First-principles data

AM05 predicts that intermetallic Fe2Cu3 (I4/mmm) (remark: doubtful: it includes the strain energy of another functional's geometry) has an E_form of 0.15 eV atom⁻¹.